Calculated properties

According to DFT-r2SCAN, La2Zn3Sn3 (Pmmm) has a bulk modulus B of 56 GPa.

At the DFT-r2SCAN level, La6ScMg5 (Cmmm) shows a bulk modulus B of 34 GPa.

At the r²SCAN+rVV10 level, RbTaI6 (F-43m) shows a bulk modulus B of 12 GPa.

At the r²SCAN+rVV10 level, TeSe2 (P2) shows a bulk modulus B of 21 GPa.

At the DFT-r2SCAN level, Sr3Ta6Si4O26 (P-62m) shows a bulk modulus B of 95 GPa.

According to DFT-r2SCAN, TaNb3Zn8 (P3m1) has a bulk modulus B of 158 GPa.

At the r²SCAN+rVV10 level, SrCd2As2 (P-3m1) shows a bulk modulus B of 55 GPa.

According to DFT-r2SCAN, Zn4P6ON12 (I-43m) has a bulk modulus B of 169 GPa.

According to DFT-r2SCAN, MgGaAlS4 (Imma) has a bulk modulus B of 88 GPa.

According to DFT-r2SCAN, Sc3TiRh4 (P4/mmm) has a bulk modulus B of 155 GPa.

According to DFT-r2SCAN, SrAgZn2Ge (Imm2) has a bulk modulus B of 64 GPa.

At the DFT-r2SCAN level, Tl2SnO3 (Pnma) shows a bulk modulus B of 45 GPa.